We ran PBEsol at r²SCAN's lattice on the point defect Siᵢ in Si (defect charge +2, local symmetry Td) and found that its mean Si–Si distance (defect Si to 4 neighbours, 64-site cell, 1 k-point) is 2.467 Å.